Fe₈Co₃Cu (#123) was studied in DFT (r2SCAN), where its shear modulus μ equals 90 GPa and its tensile modulus equals 233 GPa. HgGa₂O₄ (101) (#62) was studied in DFT (r2SCAN), where its E_surf equals 0.95 J/m2. Within hybrid DFT (HSE06), ZnBeTe2 (P-4m2) is found to have a calculated smallest direct gap of 2.81 eV. Within hybrid DFT (HSE06), ordered Sc₀.₅Al₀.₅N (#33) is found to have a calculated electronic band gap of 4.31 eV. Within r²SCAN+rVV10, the (100) surface of CuBe2BS4 (Pmn21) is found to have an E_surf of 0.70 J/m2. V₂O₅ (#75) was studied in at 0 K, r²SCAN+rVV10, where its maximum clamped Pockels coefficient r^S equals 17.85 pm/V, its largest product of refractive index cubed and clamped Pockels coefficient equals 201.0 pm/V and its n³r^S/ε in the optimum orientation (ε ∥ applied field) equals 9.40 pm/V. Within DFT (r2SCAN), Mg4HgCd3Zn4As8 (I41) (temperature: 300) is found to have a largest eigenvalue of κ_lat (r2SCAN, phonon BTE, T = 300 K) of 0.51 W/(m·K), a directionally averaged lattice thermal conductivity κ_l at 300 K for a monoisotopic composition (Peierls–Boltzmann equation, r2SCAN) of 0.48 W/(m·K), a Γ_4ph/Γ_total of heat-carrying phonons at 300 K (r2SCAN, BTE) of 20.6 %, a phonon mean free path at 50% cumulative lattice thermal conductivity at 300 K (BTE, r2SCAN) of 26.2 nm, a lattice thermal conductivity along the a axis at 300 K from the Boltzmann transport equation with r2SCAN of 0.51 W/(m·K) and a phonon thermal conductivity along b at 300 K from r²SCAN Boltzmann transport calculations of 0.51 W/(m·K). Within Boltzmann equation in r²SCAN, Y2Mo3O12 (C2/c) (temperature: 300) is found to have an average κ_L at 300 K (BTE, r2SCAN) of 1.31 W/(m·K), a lattice contribution to the thermal conductivity along the least conducting axis at 300 K, calculated by solving the BTE with the r²SCAN functional of 1.22 W/(m·K), a ratio of maximum to minimum directional lattice thermal conductivity at 300 K from the Boltzmann transport equation with the r2SCAN functional of 1.16, a mode-averaged phonon linewidth normalized by frequency at 300 K with the r2SCAN meta-GGA of 4.5 % and a relative coherence contribution to the lattice thermal conductivity at 300 K (BTE, r2SCAN) of 42.40 %.